First-principles data

[DFT-PBEsol] Sr2Ti2Sb2OF2 (space group I4/mmm), Sn_Sb, site fraction 1/8: electronic DOS in a window of about ±0.4 eV centered on the Fermi energy = 0.344 states/eV per atom
[optB88-vdW] HfAgZn (space group P4/nmm): electronic DOS in a window of about ±0.4 eV centered on the Fermi energy = 0.560 states/eV per atom
[DFT-PBEsol] Y3SnTe2 (space group C2/c): electronic DOS in a window of about ±0.4 eV centered on the Fermi energy = 0.326 states/eV per atom
[DFT-PBEsol] YIrZn (space group P31m), Sc_Y, site fraction 1/9: electronic DOS in a window of about ±0.4 eV centered on the Fermi energy = 0.478 states/eV per atom